With r²SCAN, we obtain for SrCd(SeO3)2 [#14] an elastic constant (C11) of 72.3 GPa, an elastic constant (C12) of 18.1 GPa, an elastic constant (C13) of 17.0 GPa, an elastic constant (C22) of 59.3 GPa, an elastic constant (C23) of 27.0 GPa and an elastic constant (C33) of 57.8 GPa.